Simulation summary

DFT-r2SCAN run on D019 Mg3Y (P63/mmc) finished: unit cell dimension a = 6.699 Å, c = 5.161 Å
DFT-r2SCAN run on In6GaAlN8 (Pm, #6) finished: unit cell dimension a = 5.963 Å, unit-cell parameter b = 3.442 Å, c = 11.22 Å
DFT-r2SCAN run on MgZnO2 (P3m1) finished: unit cell dimension a = 3.261 Å, c = 15.41 Å
DFT-r2SCAN run on ScCo2Al (Pm-3m, #221) (remark: doubtful: the cells may be in different spin or electronic states, so their differences needn't come from the stated change) finished: unit cell dimension a = 5.931 Å
DFT-r2SCAN run on Al5Si (P-62m, #189) finished: unit cell dimension a = 4.843 Å, c = 4.606 Å, ρ = 2.893 g/cm³, mean distance to the closest neighbouring atom = 2.784 Å, shortest interatomic distance = 2.773 Å
r2SCAN+D3(BJ) run on InGeTe (R-3m), Sn substituting for In, 1 in 8 finished: unit cell dimension a = 4.213 Å, ⟨dNN⟩ (dopant site, 4-fold coordination) = 2.819 Å, atomic volume change ΔΩ/Ω0 = 0.455 %
DFT-r2SCAN run on Zr5Ge4 (P6_3/mcm, #193), niobium atom occupying a zirconium lattice site (8-fold site), 1 in 20 finished: unit cell dimension a = 8.313 Å, c = 5.692 Å, ⟨dNN⟩ (dopant site, 8-fold coordination) = 2.882 Å, atomic volume change ΔΩ/Ω0 = -0.791 %
DFT-r2SCAN run on MnAu5Al (P4/mmm, #123), zinc atom occupying a manganese lattice site, 1 in 4 finished: unit cell dimension a = 4.196 Å, c = 6.994 Å, ⟨dNN⟩ (dopant site, 12-fold coordination) = 2.905 Å, atomic volume change ΔΩ/Ω0 = -0.341 %
r2SCAN+D3(BJ) run on In3GaSe2S2 (Cm, #8), phosphorus atom occupying a selenium lattice site (next to 1 Ga and 2 In), 1 in 6 finished: unit cell dimension a = 11.56 Å, unit-cell parameter b = 3.933 Å, c = 8.624 Å, ⟨dNN⟩ (dopant site, 3-fold coordination) = 2.523 Å, atomic volume change ΔΩ/Ω0 = -6.677 %
DFT-r2SCAN run on TiNb14Al (P4/mmm, #123) finished: unit cell dimension a = 6.601 Å, c = 6.551 Å
DFT-HSE06 run on monoclinic CaGe2O5, vanadium atom occupying a germanium lattice site (6-fold site), 1 in 8 finished: unit cell dimension a = 6.593 Å, unit-cell parameter b = 8.795 Å, c = 6.936 Å, ⟨dNN⟩ (dopant site, 6-fold coordination) = 1.932 Å, atomic volume change ΔΩ/Ω0 = 0.678 %
DFT-r2SCAN run on Ba3Fe2O8 (R-3m) finished: unit cell dimension a = 5.713 Å, c = 21.47 Å, ρ = 5.350 g/cm³, mean distance to the closest neighbouring atom = 1.930 Å, average distance from Fe to its 4 nearest neighbors = 1.717 Å